Calculated properties

a-InZnO (In:Zn = 2:1), O atom (bonded to 3 In at 2.02 to 2.07 Å), defect-free, quenched sample 6 / LAK on r2SCAN geometries (remark: such values missed their lab check; a learned potential made the glass) / quadrupole coupling C_Q of ¹⁷O 4.54 MHz
decomposition of adsorbed CH3N(CH)CHCH to adsorbed CH3NCH and adsorbed C2H2 on Co/Si-terminated CoSi2(110) / optB88-vdW//rev-vdW-DF2 (remark: the same calculation in rev-vdW-DF2 missed its lab check) / activation barrier from the adsorbed reactant 0.88 eV
CH3C(C)CH2(ads) → CH3C(C)CH(ads) + H(ads) on Si-terminated Mo5Si3(110) / rev-vdW-DF2 / C-H distance in the transition state (breaking bond) 1.53 Å / magnitude of the transition state's imaginary frequency (rigid slab) 1264 cm-1 / net Bader charge on the adsorbate in the transition state -1.78 e / zero-point correction to the forward barrier -0.19 eV
magnesia, Cd_Mg, charge +1, spin 1/2, about D2h symmetry, nucleus: O with 5 Mg at 2.12 to 2.16 Å and 1 Cd at 2.14 Å, with the most spin, mean of 2 alike / DFT-HSE06 / isotropic ¹⁷O hyperfine coupling a -27.7 MHz / axial ¹⁷O hyperfine coupling b (A∥ = a + 2b) -37.2 MHz / quadrupole coupling eQVzz/h of ¹⁷O -5.81 MHz / field-gradient asymmetry η 0.00 / net spin on the atom (in its Voronoi cell) 0.224 electrons / net s spin on the atom (in its PAW sphere) 0.005 electrons
tetragonal rutile stannic oxide, Y_Sn, charge +1, spin 1, about C2v symmetry, nucleus: Sn with 6 O at 1.99 to 2.16 Å, 2.16 Å from the atom with the most spin, mean of 2 alike / DFT-HSE06 (remark: the isotropic part lacks core polarization) / isotropic ¹¹⁹Sn hyperfine coupling a 56.9 MHz / axial ¹¹⁹Sn hyperfine coupling b (A∥ = a + 2b) 2.80 MHz
wurtzite GaN (P63mc), Ca on Ga's site next to Ge on Ga's site, in its lowest form at each charge / DFT-HSE06 (remark: not checked against measurements) / relaxation volume (charge +1, Fermi level at the valence band top) 10.2 Å³ / relaxation volume (charge +1, Fermi level at the conduction band bottom) 16.3 Å³ / slope of the formation energy with tensile biaxial strain in the (001) plane (charge +1, Fermi level at the valence band top) -236 meV/% / slope of the formation energy with tensile strain under uniaxial stress along [100] (charge +1, Fermi level at the valence band top, minimum over orientations) -82 meV/% / slope of the formation energy with tensile strain under uniaxial stress along [100] (charge +1, Fermi level at the valence band top, maximum over orientations) -76 meV/%
aluminium nitride, (H_i–Ti_Al) defect complex, net spin 0 μB at charge +2 and 1 μB at charge +1, in a metastable form at charge +1 / r2SCAN + one-dimensional multiphonon theory with HSE06 coupling (remark: one charge is never the lowest (negative U); the pair isn't bound at some charges; from an extrapolated curve; other routes probably dominate; depends on where the coupling is taken; such values missed their lab check badly, and real capture can be far faster) / direct multiphonon capture cross-section at 300 K (electron capture at charge +2) 9.2e-18 cm²
Hf on Ti's site in amorphous TiSi, mean over sites / RPBE on r2SCAN geometries (remark: not checked against measurements; a learned potential made the glass; sites were chosen for an easy hop of the host's atom) / binding energy to a neighbouring Ti vacancy (positive if they attract) 0.13 eV / barrier to hop into a neighbouring Ti vacancy 0.96 eV / activation energy of the vacancy hop relative to Ti's own (barrier difference less binding) -0.04 eV
gaseous W(CH3)4Br / ωB97M-V//ωB97X-D3(BJ) / ground-state spin multiplicity 2
TiSi2O6 glass, one triplet O2 molecule, at one cell's lowest site, centred 3.09 Å from the nearest atom of the undisturbed glass, closest contact O to O 3.04 Å, at rest / r2SCAN+rVV10 (remark: a learned potential made the glass; the search can miss sites where the gas takes an electron or reacts) / harmonic wavenumber of the guest with the glass held still (highest mode) 1630 cm-1 / harmonic wavenumber of the guest with the glass held still (2nd highest mode) 100 cm-1 / harmonic wavenumber of the guest with the glass held still (3rd highest mode) 90 cm-1 / harmonic wavenumber of the guest with the glass held still (4th highest mode) 70 cm-1 / harmonic wavenumber of the guest with the glass held still (5th highest mode) 60 cm-1 / harmonic wavenumber of the guest with the glass held still (6th highest mode) 40 cm-1
N(CH3)2* dissociation to CH3NCH2* + H* at the (111) surface of platinum / harmonic transition-state theory on optB88-vdW//rev-vdW-DF2 (remark: the same calculation in rev-vdW-DF2 missed its lab check on barriers) / log10 of the forward rate constant in s⁻¹ (200 °C) 10.2 / log10 of the forward rate constant in s⁻¹ (300 °C) 10.8 / log10 of the forward rate constant in s⁻¹ (400 °C) 11.2 / log10 of the backward rate constant in s⁻¹ (300 °C, per site at unit coverages) 6.9
(0001) surface of β-Si3N4 terminated by NH2 (6.0 nm⁻²) and NH (6.0 nm⁻²), etch step (*N)2(*NH)Ti(NH2) + HCl(g) → (*N)2(*NH)TiCl + NH3(g) (HCl replacing NH2; Ti in place of the reacting Si atom), 1.50 nm² cell / HSE06-D3(BJ)//r2SCAN+rVV10 (remark: r2SCAN+rVV10 missed its lab check on barriers; a higher saddle may lie on the way; the saddle covers only a later part of the step) / activation barrier (from the start of the path) 0.13 eV / transition-state energy (relative to the separated reactants) -1.31 eV / overall barrier (largest rise from any state to a later one, desorption included) 0.15 eV
SiCl2CH3* → SiClCH3* + Cl* on Si-terminated HfSi(210) (b < c < a) / rev-vdW-DF2 / Si-Cl distance in the transition state (breaking bond) 2.86 Å / magnitude of the transition state's imaginary frequency (rigid slab) 103 cm-1 / net Bader charge on the adsorbate in the transition state -0.88 e / zero-point correction to the forward barrier -0.02 eV
gaseous SiMe2(NH2)2, name: diaminodimethylsilane / binary-encounter-Bethe (BEB) theory on G0W0 levels//ωB97X-D3(BJ) (remark: not checked against measurements) / electron energy at the peak of the ionization cross section 72 eV
zero-bias junction of FE Hf0.5Zr0.5O2(001) (Pca2_1) with Ti-terminated TiB2(0001) on both sides, 8 cation planes thick, ordered alloy, AlB2-type TiB2 strained to fit the film, abrupt single-domain model, polarization counted from cubic fluorite, polarized from bottom to top, with one O moved from the film's outermost layer into the electrode at the bottom interface, one per 79 Å², neutral cell / r2SCAN+rVV10 (remark: not checked against measurements) / number of electrons that the defect gives the bottom electrode's own atoms (Bader) -0.65 / number of electrons that the defect gives the top electrode's own atoms (Bader) -0.07 / Bader charge of the moved O -1.47 e / depth of the moved O past the electrode's first metal plane 2.70 Å
Al4Sb3As (P-43m), C_Al, an ordered alloy / DFT-HSE06 (remark: spin-orbit coupling matters here, and is left out; this method missed its lab check) / transition level above valence band (+1/0) 0.82 eV / transition level below conduction band (+1/0) 0.60 eV / transition level above valence band (0/-1) 1.10 eV / transition level below conduction band (0/-1) 0.33 eV
dizirconium silicide (I4/mcm), randomly distributed Zr vacancies, 6.2 per 100 lattice sites, or 9% of the Zr sites, begun with parallel moments, atoms at rest, averaged over directions, two spin channels in parallel / r2SCAN + Kubo-Greenwood on PBEsol geometries (remark: spin mixing could raise it; from only one cell; not fully relaxed; this functional tends to overestimate metals' moments; relaxed without spin) / residual resistivity 153 μΩ cm / residual resistivity per defect concentration 25 μΩ cm per % of sites
gas-phase dissociative ionization e⁻ + Pt(CO)3(CNMe) → Pt(CO)2(CNMe) + CO⁺ + 2 e⁻, CNMe: methyl isocyanide / PBE0-D3(BJ)//ωB97X-D3(BJ) (remark: not checked against measurements) / thermochemical threshold energy at 0 K 14.71 eV
aqueous cleavage of the Si-Si bond of Si(OH)-Si at a corner of a ten-atom cage cut from silicon and capped with H, as on a (111) face (a cluster model of silicon) by F⁻ with NH4⁺, 3 further explicit waters, etchant at 1 mol/L, its parts already together, associative path / ωB97M-V/C-PCM//B3LYP-D4 (remark: this method missed its lab check) / Gibbs energy barrier at 25 °C (largest rise from the reactants or any minimum reached first) 67.0 kJ/mol / log10 of the Eyring rate per bond in s⁻¹ (25 °C, 1 mol/L of preassociated etchant) 1.1
a-InZnO (In:Zn = 1:1), O atom (bonded to 1 In and 3 Zn; to 1 In and 2 Zn without the defect; 3.95 Å from the defect) at an O vacancy (charge +2; the missing O was bonded to 1 In and 2 Zn; nearest metals Zn at 2.1 Å, Zn at 2.1 Å, In at 2.5 Å, In at 3.4 Å and Zn at 3.5 Å) / DFT-r2SCAN (remark: not checked against measurements; a learned potential made the glass; without the cell's charged background, about 0.2 eV higher per unit of positive charge; with the core hole its sign may differ) / initial-state O 1s binding-energy shift (relative to its element's mean in the defect-free film) -0.22 eV / initial-state O 1s binding-energy shift (relative to the same atom without the defect) -0.01 eV
beta-gallia, (Li_Ga–Fe_Ga) defect complex, charge -1, spin 2, on the Ga site with 4 O at a mean 1.84 Å and the Ga site with 6 O at a mean 2.00 Å, about C1 symmetry, nucleus: O with 2 Ga at 1.86 to 1.94 Å and 1 Fe at 1.95 Å, 1.95 Å from the atom with the most spin / DFT-HSE06 / net p spin on the atom (in its PAW sphere) 0.110 electrons
a-GaZnO (Ga:Zn = 1:5), O atom (bonded to 4 Zn; to 3 Zn without the defect; 3.35 Å from the defect) at interstitial H (charge -1; as a hydroxyl; nearest metals Zn at 2.4 Å, Zn at 2.5 Å, Zn at 2.5 Å, Zn at 2.8 Å and Zn at 3.1 Å) / DFT-r2SCAN (remark: such values missed their lab check; a learned potential made the glass; it may ionize in a larger cell; metals trap two of the electrons, and in HSE06 such forms are almost never as stable as charge +1) / quadrupole coupling C_Q of ¹⁷O 1.90 MHz / field-gradient asymmetry η 0.89
alpha-aluminium oxide (R-3c), N_O, net spin 0 μB at charge +3 and 1 μB at charge +2 / DFT-HSE06 (remark: it has rearranged away from the named sites) / mass-weighted displacement ΔQ between the charge states (+3/+2) 3.48 amu^½ Å / largest displacement of an atom between the charge states (+3/+2) 0.54 Å
indium gallium zinc oxide (P2/m), (N_O–Mg_Zn) defect complex, with its cations ordered, on the O site with 2 Ga + 2 Zn neighbours at a mean 2.03 Å, net spin 1 μB at charge 0 and 0 μB at charge -1 / DFT-r2SCAN (remark: the pair isn't bound at some charges; such values missed their lab check) / relaxation energy (charge 0, from the geometry of charge -1) 0.95 eV / Huang Rhys factor (charge 0, from the geometry of charge -1) 29 / effective phonon energy (charge 0, along the 0/-1 configuration coordinate) 28 meV / relaxation energy (charge -1, from the geometry of charge 0) 1.07 eV / Huang Rhys factor (charge -1, from the geometry of charge 0) 31 / effective phonon energy (charge -1, along the 0/-1 configuration coordinate) 30 meV
amorphous 3:2:1 indium-gallium-zinc oxide, O atom (bonded to 4 In; 3.46 Å from the defect) at an O vacancy (charge +2; the missing O was bonded to 4 In; nearest metals In at 2.2 Å, In at 2.4 Å, In at 2.5 Å, In at 2.5 Å and In at 3.0 Å) / LAK on r2SCAN geometries (remark: such values missed their lab check; a learned potential made the glass) / quadrupole coupling C_Q of ¹⁷O -2.25 MHz
argutite (germanium oxide), (Sb_Ge–F_O) defect complex, charge 0, atom: Sb with 5 O at 2.02 to 2.16 Å and 1 F at 2.35 Å, part of the defect / r2SCAN ΔSCF (remark: such values missed their lab check, which had only other elements) / core-level Sb 3d binding-energy shift (relative to Sb on Ge's site at charge +1) -2.42 eV / initial-state part of the Sb 3d shift (relative to Sb on Ge's site at charge +1) -2.24 eV / final-state (screening) part of the Sb 3d shift (relative to Sb on Ge's site at charge +1) -0.18 eV
rocksalt Al0.67Sc0.33N co-doped with 4.17% Hf on the cation sublattice and 4.17% C on the anion sublattice, stress-free, one quasi-random Al30Sc16Hf2C2N46 cell / r2SCAN+rVV10 (remark: not checked against measurements) / lattice constant a 4.248 Å
α-quartz silicon dioxide, Pb_Si, charge -1, spin 1/2, about C1 symmetry, nucleus: O with 1 Si at 1.58 Å and 1 Pb at 2.10 Å, 2.1 Å from the atom with the most spin / DFT-HSE06 / isotropic ¹⁷O hyperfine coupling a -72.3 MHz / axial ¹⁷O hyperfine coupling b (A∥ = a + 2b) -17.7 MHz / quadrupole coupling eQVzz/h of ¹⁷O -4.07 MHz / field-gradient asymmetry η 0.85 / net spin on the atom (in its Voronoi cell) 0.103 electrons / net s spin on the atom (in its PAW sphere) 0.009 electrons
added Mg atom in a-La2O3, charge +2, mean over cells / DFT-r2SCAN (remark: a learned potential made the glass) / Bader charge of Mg (at the transition state of migration) 1.71 e / net spin moment (at the transition state of migration) 0.0 μB / distance from Mg to its nearest atom (at the transition state of migration) 1.87 Å / strain energy of the glass (at the transition state of migration) 2.88 eV
amorphous SiO2 film on amorphous InGaZnO4, O atom (bonded to 1 N at 1.47 Å, 1 Ga at 1.93 Å and 1 In at 2.25 Å; bonded to the added N; 1.6 Å into the amorphous InGaZnO4 from the interface) at an O vacancy with added N (charge +1; 0.3 Å into the amorphous InGaZnO4 from the interface) in a stack / PBEsol ΔSCF on HSE06 geometries (remark: atoms' shifts narrowly missed their lab check; one small model of the interface; includes a wider rearrangement of the stack) / core-level O 1s binding-energy shift (relative to the mean line inside the amorphous InGaZnO4 without the defect) 1.48 eV / initial-state part of the O 1s shift (relative to the mean line inside the amorphous InGaZnO4 without the defect) 1.09 eV / final-state (screening) part of the O 1s shift (relative to the mean line inside the amorphous InGaZnO4 without the defect) 0.39 eV
an α-In2Se3-type monolayer of Al2SSe2 (S-Al-Se-Al-Se from the bottom), the polar form is the one with its fourfold metal below, in a form with sixfold metals and the middle anion centred (AbCaB), on the polar form's lattice / HSE06 on r2SCAN+rVV10 geometries (remark: not checked against measurements) / energy relative to the polar form 227.92 meV per 5-atom cell
amorphous In-Ga-Zn oxide (In:Ga:Zn = 1:1:4), O atom (bonded to 1 Ga and 2 Zn at 1.81 to 1.93 Å), defect-free, quenched sample 6 / r2SCAN with semicore states (remark: such values missed their lab check; a learned potential made the glass) / quadrupole coupling C_Q of ¹⁷O 5.31 MHz